First-principles data

We ran PBEsol ΔSCF on r2SCAN+rVV10 geometries on an O atom (in a molecule with no bond to the surface; bonded to C; accepting 2 H bonds from O) of intact adsorbed acetone on α-cristobalite SiO2(101) with 4.9 single silanols per nm² (coverage 0.61 per nm²) (remark: not checked against measurements) and found that its core-level O 1s binding-energy shift (relative to O bonded to C in gaseous acetone) is 0.58 eV.

When a lone Cu adatom on the Ge-alloyed Mo(110) surface, with Ge in 25% of top-layer sites is calculated with r2SCAN+rVV10 (remark: the added element's arrangement is assumed), the distance to the nearest Ge atom (at the easiest hop's saddle) is 2.36 Å, the height above the clean surface's outermost atom (at the easiest hop's saddle) is 1.75 Å, the Bader charge (at the easiest hop's saddle) is -0.13 e and the magnitude of its Hirshfeld spin moment (at the easiest hop's saddle) is 0.00 μB.

When gaseous Ru(allyl)(CO)3 (name: (allyl)tricarbonylruthenium) is calculated with ωB97X-D3(BJ), the shortest Ru-C distance (center to ligand) is 1.916 Å, the longest Ru-C distance (center to ligand) is 2.236 Å, the smallest C-Ru-C angle is 96 degrees, the largest C-Ru-C angle is 98 degrees, the smallest C-Ru-allyl angle is 101 degrees and the largest C-Ru-allyl angle is 128 degrees.

We ran PBE0-D3(BJ)//ωB97X-D3(BJ) on the gas-phase dissociation GeMe3(NC4H8) → GeMe2(NC4H8) + CH3 (ligand: pyrrolidino) (remark: not checked against measurements) and found that its bond dissociation energy at 0 K is 3.19 eV.

We ran rev-vdW-DF2 on SiMeCl3 adsorbed on bare NiSi(010), in the setting Pnma, whose b is the shortest axis (coverage 0.89 per nm², intact) (remark: may include a relaxation of the slab itself; the thin slab distorts; the surface is metastable, as it has a lower form; at best metastable, as a reacted form is lower in r2SCAN+rVV10) and found that its shortest bond from adsorbate Cl to surface Ni is 2.36 Å.

We ran LAK on r2SCAN geometries on the nearest metal to an H on metal at an O vacancy holding one H (charge +1) in amorphous In-Ga-Zn oxide (In:Ga:Zn = 4:2:3) (remark: such values missed their lab check; a learned potential made the glass; some sites include a lasting rearrangement of the glass) and found that its size of the quadrupole coupling C_Q of ⁷¹Ga (highest of 7 sites where that is Ga) is 27.1 MHz and its scatter (1σ) of the size of the quadrupole coupling C_Q of ⁷¹Ga (over 7 sites where that is Ga) is 6.4 MHz.

We ran DFT-r2SCAN on an O atom (bonded to 2 In and 1 Ga; 3.41 Å from the defect) at an O vacancy (charge +2; the missing O was bonded to 1 In and 2 Ga; nearest metals Ga at 2.3 Å, Ga at 2.3 Å, Ga at 2.6 Å, Ga at 2.8 Å and In at 3.1 Å) in a-In-Ga-O (cation ratio In:Ga = 1:1) (remark: such values missed their lab check; a learned potential made the glass) and found that its quadrupole coupling C_Q of ¹⁷O is 6.01 MHz and its field-gradient asymmetry η is 0.22.

When H$_\text{i}$ in zinc-blende indium monophosphide (space group F$\bar{4}$3m) (charge +1) is calculated with DFT-HSE06 (remark: rough, as an atom is too loosely held to be harmonic), the on-site force constant of H (softest direction) is 0.6 eV/Å², the on-site force constant of H (intermediate direction) is 0.6 eV/Å² and the on-site force constant of H (stiffest direction) is 20.7 eV/Å².

We ran DFT-r2SCAN on flat, adsorbate-free fcc Rh(511) surface (primitive surface cell) (remark: not checked against measurements) and found that its fraction of electrons reflected into another band is 0.39.

We ran transition-state theory with Eckart tunneling on PBE0-D3(BJ)//ωB97X-D3(BJ) on the gas-phase reaction Si(CH3)3(NHSi(CH3)3) + cyclo[OSiH2OSiH2] → Si(CH3)3(NHSiH2OSiH2OSi(CH3)3) (second reactant: a molecular model of a siloxane ring of two Si; surface modeled: silica) (remark: not checked against measurements) and found that its log10 of the rate constant in cm³ molecule⁻¹ s⁻¹ (100 °C, high-pressure limit) is -22.4, its log10 of the rate constant in cm³ molecule⁻¹ s⁻¹ (200 °C, high-pressure limit) is -21.2, its log10 of the rate constant in cm³ molecule⁻¹ s⁻¹ (300 °C, high-pressure limit) is -20.4 and its log10 of the rate constant in cm³ molecule⁻¹ s⁻¹ (400 °C, high-pressure limit) is -19.8.

When an O atom (bonded to H and C, and to Ir of the surface; donating an H bond to O) of intact adsorbed acetylacetone (enol) on bare (111)-oriented iridium surface (coverage 0.98 per nm²) is calculated with RPBE ΔSCF on r2SCAN+rVV10 geometries (remark: not checked against measurements), the core-level O 1s binding-energy shift (relative to O bonded to H and C in gaseous Hacac, after adding the adsorbate-free surface's work function) is -1.14 eV.

We ran r2SCAN ΔSCF on r2SCAN+rVV10 geometries on a surface Zn atom (bonded to 3 O, and to Cl of the adsorbate; 1.5 Å below the adsorbate-free surface's top heavy atom; one of 2 alike) beside reacted SiMe3Cl (split into C3H9Si (on O) and Cl (on Zn)) on bare a-InGaZnO$_{4}$ surface (coverage 0.86 per nm²) (remark: its lab check passed, but had no case like this; one small patch, and a learned potential made the glass; other products may be lower) and found that its core-level Zn 2p3/2 binding-energy shift (relative to the substrate's own line) is 0.31 eV, its initial-state part of the Zn 2p3/2 shift (relative to the substrate's own line) is 0.18 eV and its final-state (screening) part of the Zn 2p3/2 shift (relative to the substrate's own line) is 0.13 eV.

When w-Al$_{0.83}$Sc$_{0.17}$N:Y with Y at 16.7% of cation sites (stress-free, one quasi-random Al32Sc8Y8N48 cell) is calculated with DFT-r2SCAN (remark: the same calculation in r2SCAN+rVV10 missed its lab check), the optical permittivity perpendicular to c is 5.07 and the optical permittivity along c is 5.20.

We ran r2SCAN + spin-orbit coupling + Boltzmann transport on B19 IrMo (space group Pmma) (remark: the same calculation in r2SCAN missed its lab check; the phonons aren't converged) and found that its phonon-limited resistivity at 295 K (along a) is 14.4 μΩ cm, its phonon-limited resistivity at 295 K (along b) is 12.6 μΩ cm, its phonon-limited resistivity at 295 K (along c) is 13.3 μΩ cm and its phonon-limited resistivity at 295 K (averaged over directions) is 13.4 μΩ cm.

We ran unimolecular rate theory on CCSD(T)//PBE0-D3(BJ) on gaseous Al(CH2CHCH2)I2 (10 Pa in 100 Pa of N2) (remark: the same calculation in ωB97M-V missed its lab check on main-group rates) and found that its log10 of the total one-step unimolecular decomposition rate in s⁻¹ (100 °C) is -14.0, its log10 of the total one-step unimolecular decomposition rate in s⁻¹ (200 °C) is -8.3, its log10 of the total one-step unimolecular decomposition rate in s⁻¹ (300 °C) is -4.5, its log10 of the total one-step unimolecular decomposition rate in s⁻¹ (400 °C) is -1.7 and its temperature at which the total one-step unimolecular decomposition rate reaches 0.01 s⁻¹ is 385 °C.

When RuO4 adsorbed on a full inhibitor layer of benzotriazole (bound by benzotriazole → C6H5N3*; 1.9 per nm²), less one molecule per cell, on Ru (0001), bare (1.57 nm² cell, gas at 10 Pa) is calculated with transition-state theory on optB88-vdW//r2SCAN+rVV10 (remark: not checked against measurements; its electronic state is in doubt; with estimated vibrations), the log10 of the equilibrium fractional coverage by the intact molecule, ignoring reactions (250 °C) is 0.0.